Calculated properties

Task: estimate the r2SCAN result for an interstitial Cl atom (Cl_i) in Ni-Al compound Ni2Al3 (P-3m1) (a further low-energy position, kick-out configuration with Cl in place of Ni and host Ni off its regular sites, Cl neighboring 4 Al and lying 0.69 Å off the closest ideal Ni site).
Answer: shortest Cl-Al interatomic distance 2.12 Å